GW (G0W0 from PBE) predicts that Na2TaNbO6 in R3 has a calculated E_g (direct) of 4.099 eV.

PBE gives an ultrathin sheet of GeSe (+1.5% in-plane biaxial strain) (remark: without LO-TO splitting) a highest optical phonon frequency at Γ of 235 1/cm.

MACE-MPA-0 (machine-learned potential) gives rock-salt VC a Voigt–Reuss–Hill shear modulus of 197.2 GPa, a Hill-averaged Young's modulus of 498.3 GPa, a c11 of 716.0 GPa, a c12 of 169.3 GPa, a c44 of 158.1 GPa and a ν_H of 0.264. Experimentally, it has a shear modulus of 159 GPa, a Young's modulus of 434 GPa (ceramic, 298 K, self-bonded sintered compact) and a Poisson's ratio of 0.22 (298 K).

optB88-vdW predicts that Ba3SnI8 in P3m1 has a calculated bandgap energy of 1.68 eV.

HSE06@PBE gives a sheet of Al2BN3 (-2% biaxial strain in its plane) a VBM depth below vacuum of 6.18 eV.

PBEsol predicts that CuIn2GeO6 in P-6m2 (-1.2% biaxial strain in the (0001) plane) has an average DOS within approximately ±0.2 eV of the Fermi level of 0.132 states/eV per atom, a DOS spin polarization near E_F of 1.10 %, a largest on-site spin moment of 0.596 Bohr magnetons, an E(ε) − E(0) of 2.496 meV atom⁻¹ and a ⟨σ_∥⟩ (tension positive) of -2.750 GPa.

r2SCAN predicts that SrPbTi2O6 in I-42m has a density of 6.674 g/cm³, an avg. NN distance r_NN of 2.111 Å, a cell length a of 5.548 Å, a unit-cell edge length c of 7.866 Å and a ⟨d⟩ from the Ti site to its 6 NNs of 1.966 Å.

LDA gives TaSnS4 in P-6m2 an average DOS within approximately ±0.2 eV of the Fermi level of 0.525 states/eV per atom.

PBE predicts that SrScFeMnO6 in R3 has a largest on-site spin moment of 3.795 Bohr magnetons.

SevenNet-0+D3(BJ) (machine-learned potential) gives ScIn2AlO6 in Cm (-2% biaxial strain in the (010) plane) a mean atomic volume of 11.7 Å3/atom.

CHGNet 0.3.0 (machine-learned potential) gives In2V2O3S3 in C2 ((001)-plane biaxial strain: +1.6%, cell clamped out of plane) an E(ε) − E(0) of 3.248 meV atom⁻¹ and a ⟨σ_∥⟩ (tension positive) of 1.887 GPa.

GFN1-xTB (tight binding) predicts that In3AlP4 in P-4m2 has a Voigt–Reuss–Hill shear modulus of 25.95 GPa, a Hill-averaged Young's modulus of 69.26 GPa, a c11 of 108.5 GPa, a c12 of 45.55 GPa, a c13 of 57.77 GPa and a c33 of 88.70 GPa.